Q: What does PBE0-D3(BJ) give for the gas-phase reaction AsH2(CF3) → AsH + CHF3 (remark: not checked against measurements; the products need a change of spin)?
A: The H_TS − H_reactants at 298 K, single step is 247.1 kJ mol⁻¹ and the entropy of activation at 298 K and 1 bar (one step) is 6 J/(mol K).

Q: What does PBE0-D3(BJ) give for the gas-phase reaction CrCp2 + NH3 → CrCp(NH2) + CpH (remark: not checked against measurements; a ground state's spin is unsure; the products need a change of spin; the barrier from the reactants' complex may be much higher)?
A: The one-step activation enthalpy at 298 K relative to the separated reactants is 155.3 kJ mol⁻¹ and the activation entropy at 298 K and 1 bar for a single step, relative to separated reactants is -156 J/(mol K).

Q: What does ωB97M-V//ωB97X-D3(BJ) give for the gas-phase reaction Si(CH3)2(N(CH3)2)2 + Si(OH)2(OSiH3)2 → Si(CH3)2(N(CH3)2)(OSi(OH)(OSiH3)2) + HN(CH3)2 (second reactant: a molecular model of a geminal silanol; surface modeled: silica) (remark: not checked against measurements; part of the path wasn't followed, so the barrier may be higher)?
A: The enthalpy barrier at 298 K with respect to the free reactants on the singlet potential energy surface is 17.8 kJ mol⁻¹.

Task: estimate the CCSD(T)//PBE0-D3(BJ) result for the gas-phase reaction Si(CH3)3(N(CH3)2) → SiH(CH3)3 + CH3NCH2 (remark: the same calculation in ωB97M-V missed its lab check on main-group barriers).
Answer: transition-state enthalpy relative to reactants at 298 K, one step 342.5 kJ mol⁻¹

Q: What does PBE0-D3(BJ)//ωB97X-D3(BJ) give for the vapor-phase ligand metathesis of NbF₅ with SiH₂I₂ giving NbF₄I and SiH₂FI (remark: not checked against measurements)?
A: The enthalpy barrier at 298 K with respect to the free reactants on the singlet potential energy surface is 49.3 kJ mol⁻¹.

Task: estimate the CCSD(T)//PBE0-D3(BJ) result for the gas-phase reaction TaF4(NiPr2) → TaF4(NHiPr) + propene (remark: not checked against measurements).
Answer: H_TS − H_reactants at 298 K, single step 249.8 kJ mol⁻¹

Q: What does PW6B95-D3(BJ)//ωB97X-D3(BJ) give for the gas-phase abstraction MoH2Cp2 + O → MoHCp2 + OH (remark: the same calculation in ωB97M-V missed its lab check on activation energies)?
A: The ΔH‡ (298 K, triplet path, vs. separated reactants) is -124.5 kJ mol⁻¹.

Q: What does PW6B95-D3(BJ)//ωB97X-D3(BJ) give for the silylation channel of the gas-phase NbCl₅ + SiHCl₃ reaction leading to Nb(SiCl₃)Cl₄ + HCl (remark: not checked against measurements)?
A: The enthalpy barrier at 298 K with respect to the free reactants on the singlet potential energy surface is 115.7 kJ mol⁻¹.